First-principles data

Compound & System & Theory & Remark & Result \\
\hline
Ru(0001) with one hcp-bound O atom per four top-layer Ru atoms (2×2 periodicity) & C atom (bonded to 3 H and C; one of 2 alike) of intact adsorbed 3-hexyne, adsorbed at an areal density of 0.99/nm² & RPBE ΔSCF on r²SCAN+rVV10 geometries & not checked against measurements & core-level C 1s binding-energy shift (relative to C bonded to 3 H and C in gaseous hexyne, after adding the adsorbate-free surface's work function) -1.16 eV \\
amorphous HfO$_{2}$ with 6.7 OH groups/nm² & C atom (bonded to 3 H and S) of intact adsorbed MeSH, adsorbed at an areal density of 0.84/nm² & r²SCAN ΔSCF on r²SCAN+rVV10 geometries & not checked against measurements; one small patch, and a learned potential made the glass & core-level C 1s binding-energy shift (relative to C bonded to 3 H and S in gaseous MeSH) -1.21 eV; initial-state part of the C 1s shift (relative to C bonded to 3 H and S in gaseous MeSH) 0.25 eV; final-state (screening) part of the C 1s shift (relative to C bonded to 3 H and S in gaseous MeSH) -1.46 eV \\
α-cristobalite SiO$_{2}$(101) with 4.9 Q³ silanols/nm² & C atom (bonded to 2 H, C and Ga; one of 3 alike) of intact adsorbed GaEt3, adsorbed at an areal density of 0.61/nm² & HSE06 ΔSCF on r²SCAN+rVV10 geometries & not checked against measurements & core-level C 1s binding-energy shift (relative to C bonded to 2 H, C and Ga in gaseous GaEt3) -0.66 eV \\
hydrogen-passivated Si(111) surface with one H per outermost Si atom & C atom (in C5H9O2; bonded to 2 C and O) of reacted acetylacetone (enol) (turned into C5H9O2 (with H from the slab, on Si)), adsorbed at an areal density of 0.87/nm² & PBEsol ΔSCF on r²SCAN+rVV10 geometries & not checked against measurements; other products may be lower & C 1s core-level shift relative to C bonded to O and 2 C in gas-phase Hacac (heavy-atom neighbors at 1.31, 1.38 and 1.49 Å) -2.07 eV \\
bare β-Si$_{3}$N$_{4}$ (0001) surface & C atom (bonded to 3 H and Al, and to Si of the surface) of intact adsorbed AlMe2Cl, adsorbed at an areal density of 0.67/nm² & PBEsol ΔSCF on r²SCAN+rVV10 geometries & not checked against measurements; the surface is metastable, as it has a lower form; at best metastable, as a reacted form is lower & C 1s XPS chemical shift vs. gas-phase Al(CH3)2Cl (its C bonded to 3 H and Al) 1.16 eV \\
clean TiN(100) slab & C atom (bonded to 2 H and 2 C) of intact adsorbed EtCOOH, adsorbed at an areal density of 0.86/nm² & r²SCAN ΔSCF on r²SCAN+rVV10 geometries & not checked against measurements; at best metastable, as a reacted form is lower; the hole is probably overscreened in this small cell; a charge-transfer final state, so the main line may lie higher & core-level C 1s binding-energy shift (relative to C bonded to 2 H and 2 C in gaseous EtCOOH, after adding the adsorbate-free surface's work function) -1.66 eV; final-state (screening) part of the C 1s shift (relative to C bonded to 2 H and 2 C in gaseous EtCOOH, after adding the adsorbate-free surface's work function) -1.89 eV \\
bare (111)-oriented iridium surface & C atom (bonded to H and 2 C, and to Ir of the surface; one of 6 alike) of intact adsorbed benzene, adsorbed at an areal density of 0.98/nm² & PBEsol ΔSCF on r²SCAN+rVV10 geometries & not checked against measurements & core-level C 1s binding-energy shift (relative to C bonded to H and 2 C in gaseous C6H6, after adding the adsorbate-free surface's work function) -0.41 eV \\
clean NiAl(110) slab & C atom (bonded to 2 Ni and 3 Al of the surface) of reacted CF (split into C (on Al and Ni) and F (on Al)), adsorbed at an areal density of 1.08/nm² & r²SCAN ΔSCF on r²SCAN+rVV10 geometries & not checked against measurements; other products may be lower & C 1s binding energy shift relative to C bonded to 4 H in gas-phase CH$_{4}$, with the work function of the adsorbate-free surface added -3.58 eV; initial-state (IS) shift of the C 1s core-electron binding energy from that of C attached to 4 H in gaseous CH$_{4}$, corrected by adding the adsorbate-free surface's work function 1.79 eV; C 1s binding-energy shift due to final-state effects, relative to carbon bonded to 4 hydrogen atoms in gaseous CH$_{4}$, after adding the work function of the surface without adsorbates -5.37 eV \\
bare (110)-oriented molybdenum surface & C atom (bonded to H, 2 C and Ru, and to Mo of the surface; C-C 1.42 to 1.51 Å, C-Ru 2.23 Å, C-surface Mo 2.19 Å) of intact adsorbed (benzene)(1,3-cyclohexadiene)ruthenium, adsorbed at an areal density of 0.89/nm² & RPBE ΔSCF on r²SCAN+rVV10 geometries & not checked against measurements; partly dissociated, with a bond stretched by over 18% & core-level C 1s binding-energy shift (relative to C bonded to H, 2 C and Ru in gaseous Ru(C6H6)(chd), 1.42, 1.43 and 2.13 Å from its heavy neighbours, after adding the adsorbate-free surface's work function) -0.38 eV \\
bare, unpassivated amorphous InGaZnO$_{4}$ & C atom (bonded to 3 H and N; one of 2 alike) of intact adsorbed HNMe2, adsorbed at an areal density of 0.86/nm² & PBEsol ΔSCF on r²SCAN+rVV10 geometries & not checked against measurements; one small patch, and a learned potential made the glass & core-level C 1s binding-energy shift (relative to C bonded to 3 H and N in gaseous HNMe2) 0.50 eV \\
SiO$_{2}$/4H-SiC stack with (0001) and (000-1) interfaces (model 3) & C atom (bonded to 1 F at 1.43 Å and 3 Si at 1.89 Å; bonded to the added F; 0.8 Å into the 4H-SiC from the interface at the C face (000-1) of 4H-SiC) at a C dangling bond (backed by three Si) with added F (charge 0; at the interface at the C face (000-1) of 4H-SiC) in a stack & PBEsol ΔSCF on HSE06 geometries & atoms' shifts narrowly missed their lab check; one small model of the interface & C 1s CLS vs. the mean BE inside defect-free 4H-SiC 1.98 eV; C 1s initial-state shift with respect to the average binding energy in the interior of the 4H-SiC without the defect 1.62 eV; core-hole relaxation contribution to the C 1s chemical shift vs. the defect-free 4H-SiC interior average 0.36 eV \\
4H-CSi & Hf replacing Si, 4H polytype, charge 0, on the Si site with 4 C at 1.88 to 1.89 Å, atom: C with 4 Si at 1.91 to 1.92 Å, 3.0 Å from the defect & PBEsol ΔSCF on r²SCAN geometries & such values missed their lab check & C 1s core-level shift relative to the same site in the perfect crystal 0.19 eV; C 1s binding energy minus its site-averaged value in the defect-free lattice 0.22 eV \\
bare (0001) surface of α-Al$_{2}$O$_{3}$ & C atom (bonded to 2 H, N and C; one of 4 alike) of intact adsorbed Zr(NEtMe)4, adsorbed at an areal density of 0.73/nm² & PBEsol ΔSCF on r²SCAN+rVV10 geometries & not checked against measurements & core-level C 1s binding-energy shift (relative to C bonded to 2 H, N and C in gaseous Zr(NEtMe)4) -0.22 eV \\